First-principles data

DFT-HSE06 gives a (001)-oriented surface of F6 Sn1 Sr1 (space group Fm3̄m) (8.7 Å thick) a conduction band minimum below the vacuum level of 3.2 eV.